First-principles data

Task: estimate the rev-vdW-DF2 result for CHCH(CH)O/Ir(100).
Answer: minimum adsorbate–surface C–Ir distance 2.01 Å, minimum adsorbate–surface O–Ir distance 1.96 Å, largest C-H bond length inside the adsorbate 1.11 Å, C-C bond length of the adsorbed species 1.53 Å and C–O bond length in the adsorbate 1.40 Å